Within OFR2, CdLaHg4 [P4/mmm] (in the Mg4LaCd lattice) is found to have a mean density of states in a window of roughly ±0.2 eV centred on EF of 0.463 states/eV per atom.

Within optB86b-vdW, AlCuNi [Imm2] is found to have a mean density of states in a window of roughly ±0.2 eV centred on EF of 0.463 states/eV per atom and an average vF of 6.297 10⁵ m/s.

Within HISS, W5Ti2 [R-3m] is found to have a mean density of states in a window of roughly ±0.2 eV centred on EF of 0.636 states/eV per atom.

CuNb3 [Cmmm] was studied in DFT-r2SCAN, where its mean density of states in a window of roughly ±0.2 eV centred on EF equals 0.762 states/eV per atom, its average vF equals 4.447 10⁵ m/s, its G_Hill equals 48.30 GPa, its E_VRH equals 132.3 GPa, its isotropic Poisson ratio (VRH) equals 0.370 and its longitudinal sound velocity vl (polycrystalline) equals 5.208 km s⁻¹.

AlCu2Ti [F-43m] was studied in DFT-PBEsol, where its mean density of states in a window of roughly ±0.2 eV centred on EF equals 0.578 states/eV per atom, its average vF equals 3.311 10⁵ m/s, its G_Hill equals 45.33 GPa, its E_VRH equals 122.5 GPa, its elastic stiffness c11 equals 156.1 GPa and its elastic stiffness c12 equals 127.5 GPa.

Within DFT-r2SCAN, W4NbSc [F-43m] is found to have a mean density of states in a window of roughly ±0.2 eV centred on EF of 0.355 states/eV per atom, a directionally averaged bare plasma frequency of 4.508 eV and a bulk resistivity × MFP, directional mean of 16.77 10⁻¹⁶ Ω m².

Within optB88-vdW, Cu2LiY3 [P4/mmm] is found to have a mean density of states in a window of roughly ±0.2 eV centred on EF of 0.713 states/eV per atom.

dinickel boride [P6_3/mmc] was studied in DFT (LDA), where its mean density of states in a window of roughly ±0.2 eV centred on EF equals 0.618 states/eV per atom.

ordered Ge0.5Sn0.5VC [P3m1] was studied in DFT-r2SCAN, where its mean density of states in a window of roughly ±0.2 eV centred on EF equals 0.719 states/eV per atom, its spin polarisation in the vicinity of the Fermi level equals 69.69 % and its largest local magnetic moment (spin contribution) equals 1.781 Bohr magnetons.

ZnPd [C2/m] was studied in DFT-PBEsol, where its mean density of states in a window of roughly ±0.2 eV centred on EF equals 0.271 states/eV per atom and its average vF equals 8.899 10⁵ m/s.

Within DFT-HSE06, InAuPtCa [R3m] (in the SrPtAuIn lattice) is found to have a mean density of states in a window of roughly ±0.2 eV centred on EF of 0.396 states/eV per atom and an average vF of 8.590 10⁵ m/s.

Ta3W2Ti [Cmm2] was studied in r2SCAN+rVV10, where its mean density of states in a window of roughly ±0.2 eV centred on EF equals 1.087 states/eV per atom.

Sn2Cu2Co [P-6m2] was studied in DFT-PBEsol, where its mean density of states in a window of roughly ±0.2 eV centred on EF equals 0.377 states/eV per atom, its G_Hill equals 59.43 GPa, its E_VRH equals 154.5 GPa, its elastic stiffness c11 equals 211.6 GPa, its elastic stiffness c12 equals 112.1 GPa and its elastic stiffness c13 equals 60.59 GPa.

Al2W3TaTi4 [P4mm] was studied in DFT-PBEsol, where its mean density of states in a window of roughly ±0.2 eV centred on EF equals 0.758 states/eV per atom, its G_Hill equals 66.72 GPa, its E_VRH equals 176.6 GPa, its elastic stiffness c11 equals 250.7 GPa, its elastic stiffness c12 equals 141.7 GPa and its elastic stiffness c13 equals 119.7 GPa.

Within WC, Cu2Rh3Al5 [P4/mmm] is found to have a mean density of states in a window of roughly ±0.2 eV centred on EF of 0.278 states/eV per atom.

TiRu2Ge [Fm-3m] was studied in optB88-vdW, where its mean density of states in a window of roughly ±0.2 eV centred on EF equals 0.062 states/eV per atom.

Within AM05, CuPt2Mg3 [Cmmm] is found to have a mean density of states in a window of roughly ±0.2 eV centred on EF of 0.338 states/eV per atom.

AgIn5 [P-62m] was studied in DFT-PBEsol, where its mean density of states in a window of roughly ±0.2 eV centred on EF equals 0.428 states/eV per atom, its directionally averaged bare plasma frequency equals 8.140 eV, its in-plane Drude plasma frequency equals 8.180 eV, its Drude plasma energy ħω_p along the c axis equals 8.059 eV, its bulk resistivity × MFP, directional mean equals 9.072 10⁻¹⁶ Ω m² and its ρ0λ within the basal plane equals 9.087 10⁻¹⁶ Ω m².

Within WC, CuVTi2 [P4_2/mmc] (in the Ti2VAu lattice) is found to have a mean density of states in a window of roughly ±0.2 eV centred on EF of 1.024 states/eV per atom.

TaVTiS6 [P3m1] was studied in DFT-PBEsol, where its mean density of states in a window of roughly ±0.2 eV centred on EF equals 0.421 states/eV per atom, its spin polarisation in the vicinity of the Fermi level equals 27.54 % and its largest local magnetic moment (spin contribution) equals 1.309 Bohr magnetons.

Within PBEsol+SOC, Hf3Ti2CN4 [P-6m2] is found to have a mean density of states in a window of roughly ±0.2 eV centred on EF of 0.734 states/eV per atom.

WHfN [P31m] was studied in DFT-r2SCAN, where its mean density of states in a window of roughly ±0.2 eV centred on EF equals 0.279 states/eV per atom.

AlTa8 [I4/mmm] was studied in r2SCAN+SOC, where its mean density of states in a window of roughly ±0.2 eV centred on EF equals 0.985 states/eV per atom.

InZrTi [I4mm] (in the ScZrIn lattice) was studied in DFT-HSE06, where its mean density of states in a window of roughly ±0.2 eV centred on EF equals 0.591 states/eV per atom and its average vF equals 4.232 10⁵ m/s.